First-principles data

We ran HSE06-D3(BJ)//r²SCAN+rVV10 on the etch step (*NH)SiF(CH3)2 + HCl(g) → *NH2 + SiClF(CH3)2(g) (HCl breaking the last Si-N back bond) on SiO₂(101) surface in the α-cristobalite phase with a silanol number of 4.9 OH/nm² (single silanols) (periodic slab with a lateral area of 1.63 nm²) (remark: not checked against measurements; a proton is already shared or passed in the adsorbed state) and found that its reactant adsorption energy (negative if bound) is -0.63 eV.